Calculated properties

r2SCAN+rVV10 run on C14H12BrNO [P-1, triclinic] finished: main component Vzz of the EFG tensor at O = -17.2 ×10²¹ V/m², quadrupole asymmetry parameter for oxygen = 0.21, magnitude of CQ(O) = 10.6 MHz, frequency of the uppermost O NQR line = 3.17 MHz, main component Vzz of the EFG tensor at N = -10.3 ×10²¹ V/m², quadrupole asymmetry parameter for nitrogen = 0.21
r2SCAN+rVV10 run on Cl8CsH2Te [P-1, triclinic] finished: main component Vzz of the EFG tensor at Cs = 2.25 ×10²¹ V/m², quadrupole asymmetry parameter for cesium = 0.68, magnitude of CQ(Cs) = 0.187 MHz, frequency of the uppermost Cs NQR line = 0.038 MHz, main component Vzz of the EFG tensor at H = 2.25 ×10²¹ V/m², quadrupole asymmetry parameter for hydrogen = 0.01
r2SCAN run on IrZn7 [Fm-3m, cubic] finished: main component Vzz of the EFG tensor at Ir = 0.00 ×10²¹ V/m²
r2SCAN run on Ga6Mg2Y [P6/mmm, hexagonal] finished: main component Vzz of the EFG tensor at Y = -1.33 ×10²¹ V/m², quadrupole asymmetry parameter for yttrium = 0.00, main component Vzz of the EFG tensor at Mg = -0.15 ×10²¹ V/m², quadrupole asymmetry parameter for magnesium = 0.00, magnitude of CQ(Mg) = 0.736 MHz, frequency of the uppermost Mg NQR line = 0.221 MHz
r2SCAN run on NaAl(CO3)(OH)2 [Imma, orthorhombic] finished: main component Vzz of the EFG tensor at Na = -1.49 ×10²¹ V/m², quadrupole asymmetry parameter for sodium = 0.45, magnitude of CQ(Na) = 3.75 MHz, frequency of the uppermost Na NQR line = 1.94 MHz, main component Vzz of the EFG tensor at Al = 1.76 ×10²¹ V/m², quadrupole asymmetry parameter for aluminum = 0.34
r2SCAN+rVV10 run on K5AuSb2 [R-3m] finished: main component Vzz of the EFG tensor at Sb = 12.1 ×10²¹ V/m², quadrupole asymmetry parameter for antimony = 0.00, magnitude of CQ(Sb) = 158 MHz, frequency of the uppermost Sb NQR line = 47.5 MHz
r2SCAN+rVV10 run on La2GaSe [Cmcm] finished: main component Vzz of the EFG tensor at Ga = -5.00 ×10²¹ V/m², quadrupole asymmetry parameter for gallium = 0.52, magnitude of CQ(Ga) = 20.7 MHz, frequency of the uppermost Ga NQR line = 10.8 MHz, main component Vzz of the EFG tensor at Se = -3.18 ×10²¹ V/m², quadrupole asymmetry parameter for selenium = 0.31
r2SCAN run on RhZnGa2 [Cmcm] finished: main component Vzz of the EFG tensor at Ga = -5.99 ×10²¹ V/m², quadrupole asymmetry parameter for gallium = 0.27, magnitude of CQ(Ga) = 24.8 MHz, frequency of the uppermost Ga NQR line = 12.5 MHz
r2SCAN run on GdLuO3 [Pnma] finished: main component Vzz of the EFG tensor at Gd = -21.3 ×10²¹ V/m², quadrupole asymmetry parameter for gadolinium = 0.72, magnitude of CQ(Gd) = 654 MHz, frequency of the uppermost Gd NQR line = 354 MHz, main component Vzz of the EFG tensor at Lu = 11.6 ×10²¹ V/m², quadrupole asymmetry parameter for lutetium = 0.50
r2SCAN run on Ca2O5PdSr [Immm, orthorhombic] finished: main component Vzz of the EFG tensor at Sr = 6.10 ×10²¹ V/m², quadrupole asymmetry parameter for strontium = 0.23, magnitude of CQ(Sr) = 45.0 MHz, frequency of the uppermost Sr NQR line = 7.47 MHz, main component Vzz of the EFG tensor at Ca = -2.81 ×10²¹ V/m², quadrupole asymmetry parameter for calcium = 0.45
r2SCAN+rVV10 run on BiCl8TlZn2 [R-3, rhombohedral] finished: main component Vzz of the EFG tensor at Zn = -5.08 ×10²¹ V/m², quadrupole asymmetry parameter for zinc = 0.00, magnitude of CQ(Zn) = 15.0 MHz, frequency of the uppermost Zn NQR line = 4.50 MHz
r2SCAN run on C3N6Yb2 [R-3c, rhombohedral] finished: main component Vzz of the EFG tensor at C = -4.17 ×10²¹ V/m², quadrupole asymmetry parameter for carbon = 0.14, main component Vzz of the EFG tensor at N = 1.32 ×10²¹ V/m², quadrupole asymmetry parameter for nitrogen = 0.62, magnitude of CQ(N) = 0.651 MHz, frequency of the uppermost N NQR line = 0.589 MHz
r2SCAN run on IrMg2Pt [P4/mmm, tetragonal] finished: main component Vzz of the EFG tensor at Mg = 0.13 ×10²¹ V/m², quadrupole asymmetry parameter for magnesium = 0.00, magnitude of CQ(Mg) = 0.647 MHz, frequency of the uppermost Mg NQR line = 0.194 MHz
r2SCAN run on Al8MgNi4 [I4/mmm, tetragonal] finished: main component Vzz of the EFG tensor at Mg = 0.19 ×10²¹ V/m², quadrupole asymmetry parameter for magnesium = 0.00, magnitude of CQ(Mg) = 0.925 MHz, frequency of the uppermost Mg NQR line = 0.278 MHz, main component Vzz of the EFG tensor at Ni = -3.12 ×10²¹ V/m², quadrupole asymmetry parameter for nickel = 0.14
r2SCAN+rVV10 run on C14H16O3S [P-1, triclinic] finished: main component Vzz of the EFG tensor at S = -27.2 ×10²¹ V/m², quadrupole asymmetry parameter for sulfur = 0.62, magnitude of CQ(S) = 45.6 MHz, frequency of the uppermost S NQR line = 24.2 MHz
r2SCAN run on Ta4Ru5Rh [C2/m] finished: main component Vzz of the EFG tensor at Rh = -8.99 ×10²¹ V/m², quadrupole asymmetry parameter for rhodium = 0.40